Computed values

- a-Ga-Zn-O (cation ratio Ga:Zn = 1:2), Zn atom (neighbours O at 1.94, 2.01, 2.03 and 2.08 Å; H at 1.73 Å; nearest metal Ga at 2.72 Å; 1.73 Å from the defect) at interstitial H (charge 0; as H on metal; nearest metals Zn at 1.7 Å, Zn at 1.9 Å, Zn at 2.9 Å, Zn at 3.0 Å and Ga at 3.1 Å): DFT (r2SCAN) (remark: a learned potential made the glass; the isotropic part lacks core polarization; this form is never the stable one in HSE06) ⁶⁷Zn isotropic hf coupling -49.8 MHz, zinc-67 principal hyperfine parameter A of smallest magnitude -37.9 MHz, principal value of A(⁶⁷Zn) with the second-largest magnitude -41.2 MHz, principal ⁶⁷Zn HFCC (largest in magnitude) -70.4 MHz
- a-Ga-Zn-O (cation ratio Ga:Zn = 1:1), Zn atom (neighbours O at 1.92, 1.96 and 1.97 Å; H at 1.68 and 1.78 Å; nearest metal Ga at 3.10 Å; 1.68 Å from the defect) at an O vacancy holding two H (charge +1; as two H on metals; the missing O was bonded to 2 Ga and 1 Zn; nearest metals Ga at 2.0 Å, Zn at 2.0 Å, Ga at 2.4 Å, Zn at 3.1 Å and Ga at 3.2 Å): LAK on r²SCAN geometries (remark: a learned potential made the glass; the structure isn't a minimum in HSE06; the isotropic part lacks core polarization; this form is never the stable one in HSE06) ⁶⁷Zn isotropic hf coupling -41.8 MHz, zinc-67 principal hyperfine parameter A of smallest magnitude -30.3 MHz, principal value of A(⁶⁷Zn) with the second-largest magnitude -40.5 MHz, principal ⁶⁷Zn HFCC (largest in magnitude) -54.5 MHz
- a-Ga-Zn-O (cation ratio Ga:Zn = 1:5), Zn atom (neighbours O at 1.95, 1.97 and 2.06 Å; nearest metal Zn at 2.70 Å; 1.8 Å from the defect) at an O vacancy (charge +1; the missing O was bonded to 1 Ga and 2 Zn; nearest metals Zn at 1.5 Å, Zn at 1.8 Å, Ga at 2.9 Å, Zn at 3.0 Å and Zn at 3.5 Å): LAK on r²SCAN geometries (remark: not checked against measurements; a learned potential made the glass; it may ionize in a larger cell; the isotropic part lacks core polarization; this form is never the stable one in HSE06) ⁶⁷Zn isotropic hf coupling 146 MHz, zinc-67 principal hyperfine parameter A of smallest magnitude 137 MHz, principal value of A(⁶⁷Zn) with the second-largest magnitude 147 MHz, principal ⁶⁷Zn HFCC (largest in magnitude) 155 MHz
- a-In–Ga–Zn–O with cation ratio In:Ga:Zn = 1:3:6, Zn atom (neighbours O at 1.93, 1.99, 2.00 and 2.24 Å; H at 1.70 Å; nearest metal Zn at 2.78 Å; 1.7 Å from the defect) at interstitial H (charge 0; as H on metal; nearest metals Zn at 1.7 Å, Zn at 1.7 Å, Zn at 2.6 Å, Zn at 3.3 Å and Ga at 3.4 Å): HSE06 on r²SCAN geometries (remark: a learned potential made the glass; the structure isn't a minimum in HSE06; the isotropic part lacks core polarization; this form is never the stable one in HSE06) ⁶⁷Zn isotropic hf coupling -66.1 MHz, zinc-67 principal hyperfine parameter A of smallest magnitude -55.7 MHz, principal value of A(⁶⁷Zn) with the second-largest magnitude -62.0 MHz, principal ⁶⁷Zn HFCC (largest in magnitude) -80.6 MHz